DFT results

[HSE06] GaAlSb2 (space group P-4m2), interstitial nickel, ordered phase of the alloy: nearest-neighbour distance dNN of Ni (neighbour: Sb), charge +1 = 2.56 Å, nearest-neighbour distance dNN of Ni (neighbour: Ga), charge 0 = 2.47 Å